{"formula": "α-quartz silicon dioxide", "sg": "P3_221, trigonal", "case": "B interstitial defect, ground-state structure at each charge state q", "xc": "r²SCAN", "remark": "not checked against measurements", "P_min (q = -1, EF at VBM), lowest principal value of the elastic dipole tensor Pij (P > 0 for expansion) [eV]": -0.5, "elastic dipole tensor, middle principal component, q = -1, EF at VBM, positive if the defect expands the lattice [eV]": 5.9, "largest principal value of the elastic dipole tensor in charge state -1 with the Fermi level at the VBM (positive for lattice expansion) [eV]": 14.9}
{"formula": "am-InGaZnO4", "case": "O atom (bonded to 2 Ga and 1 Zn; 3.26 Å from the defect) at an O vacancy (charge 0; the missing O was bonded to 1 In and 2 Zn; nearest metals Zn at 1.9 Å, In at 1.9 Å, Zn at 2.3 Å, Ga at 2.8 Å and Ga at 3.0 Å)", "xc": "r²SCAN", "remark": "such values missed their lab check; a learned potential made the glass", "oxygen-17 quadrupolar coupling C_Q [MHz]": 6.23, "electric field gradient asymmetry parameter": 0.16}
{"formula": "amorphous HfO2 with 6.7 OH per nm²", "case": "reaction OH* + EtOH → OEt* + H2O (EtOH = ethanol), 1.19 nm² cell, gas at 10 Pa", "xc": "transition-state theory on optB88-vdW//r2SCAN+rVV10", "remark": "not checked against measurements; one patch of a glass that a learned potential made", "Arrhenius-form activation energy for release of the gaseous product from the surface at 250 °C [eV]": 0.80, "log10 of the rate coefficient for desorption of the gaseous product in s⁻¹ at 250 °C": 8.7}